First-principles data

[optB88-vdW//rev-vdW-DF2] dissociation of adsorbed CH3C(O)2CHC(CH)O into adsorbed CH3C(O)2CHC(C)O and H on Rh(100) (remark: not checked against measurements): ΔE_rxn (species adsorbed separately) = 0.04 eV
[RPBE//rev-vdW-DF2] H2* → 2 H* on CH2CHCH2-precovered Ir(211) (1.8 CH2CHCH2/nm²), in-plane cell area 1.09 nm² (remark: not checked against measurements; it may split as it lands): ΔE_rxn (species adsorbed separately) = -1.21 eV
[RPBE//r2SCAN+rVV10] otherwise hydrogen-terminated diamond(110), reaction SiH2(g) → SiH2* (addition to dangling bonds; the Si atom bridges the two sites) at two bonded surface atoms (bare C and bare C), A = 1.07 nm² per surface cell (remark: not checked against measurements; a structure isn't fully relaxed): reaction energy relative to the separated reactants = -2.40 eV
[PBE0-D3(BJ) on r2SCAN+rVV10 geometries] La2Si2O7 (amorphous), reaction La-O + H2 → La-H + H-O of one molecule with one La-O bond, lowest of all such bonds tested (remark: the same calculation in r2SCAN+rVV10 missed its lab check on reaction energies; a learned potential made the glass; the search is unsure in glasses with a metal; the attacked bond doesn't fully break): overall reaction energy from the free gas molecule and guest-free glass to the product (negative if downhill) = -0.31 eV